Simulation summary

Q: What does r2SCAN+rVV10 give for Na₃RbAg₂Bi₂ in Pm, monoclinic (remark: doubtful: it includes the strain energy of another functional's geometry)?
A: The E_form is -0.31 eV per atom.

Experiment gives unstrained YSi2 (phase not stated) a band gap of 0 eV (metallic, no gap).
Q: What does MVS give for ThSi2-type yttrium disilicide (uniaxial strain ε = -3% along [100])?
A: The calculated E_gap is 0.00 eV.

Q: What does LAK give for CsScGeBr3Cl3 in P1 (remark: doubtful)?
A: The harmonic average of the effective mass of holes over crystal directions is 5.335 m_e.

Task: estimate the PET-OMat-S (machine-learned potential) result for Sr₂Al₃Ge in Pmm2, orthorhombic.
Answer: E_form -0.36 eV per atom

Task: estimate the PBEsol result for α-TeO2 in P41212 (-2% biaxial strain in the (110) plane).
Answer: E_strain 5.791 meV atom⁻¹ and avg. in-plane stress (+ = tension) -3.463 GPa

Task: estimate the r2SCAN result for SiCN₂ in Pmn2₁, orthorhombic (ε_biax = +2% in the (001) plane).
Answer: softest optical mode frequency at q = 0 (negative if unstable) 112.8 1/cm, one-third of the trace of the high-frequency dielectric tensor 5.155 and mean long-wavelength refractive index 2.271

Task: estimate the SevenNet-0 (machine-learned potential) result for Ga₃AsS₂ in Immm, orthorhombic (remark: doubtful: it relaxed to a cell whose proportions differ from the given one's by over 8%).
Answer: softest optical mode frequency at q = 0 (negative if unstable) -137.5 1/cm

In experiments on SiC (hexagonal, P63mc), the band gap is 2.86 eV (single crystal, 300 K, indirect, optical absorption).
Task: estimate the evGW@r2SCAN result for silicon carbide in Pnnm, orthorhombic.
Answer: calculated E_gap 1.10 eV

Task: estimate the SevenNet-0 (machine-learned potential) result for YHf₂N₃ in P3̄m1, trigonal (uniaxial strain ε = -1% along [0001]).
Answer: E_strain 0.859 meV atom⁻¹ and applied uniaxial stress (σ > 0 for tension) -2.161 GPa

Q: What does WC give for NbAu in Cmme, orthorhombic?
A: The mean density of states in a window of roughly ±0.2 eV centred on E_F is 0.624 states/eV per atom and the average Fermi velocity is 5.220 10⁵ m/s.

Q: What does HSE06 give for GeSb₂Se₂Te₂ in R3̄m, rhombohedral (ε_biax = +1% in the (101̄0) plane)?
A: The mean density of states in a window of roughly ±0.2 eV centred on E_F is 0.035 states/eV per atom, the E_strain is 1.121 meV atom⁻¹ and the avg. in-plane stress (+ = tension) is 0.728 GPa.

Q: What does MS1 give for HfPdCuIn in F4̄3m, cubic?
A: The E_form is -0.52 eV per atom.

Q: What does r2SCAN give for BaTlSb in Cmc21?
A: The one-third of the trace of the high-frequency dielectric tensor is 12.26 and the mean long-wavelength refractive index is 3.502.

Task: estimate the HSE06 result for Sc₂S in I4/mmm, tetragonal.
Answer: softest optical mode frequency at q = 0 (negative if unstable) 124.2 1/cm

Task: estimate the HSE06 result for Hf₂WNi in P4/mmm, tetragonal.
Answer: softest optical mode frequency at q = 0 (negative if unstable) 83.57 1/cm

Q: What does LDA give for CsBaHgSb in F4̄3m, cubic?
A: The electron effective mass is 0.16 m_e.